MgZnSi2N4 in P21, +0.75% biaxial strain in the (001) plane | GGA-PBEsol | calculated lowest direct band-gap energy E_dir 3.890 eV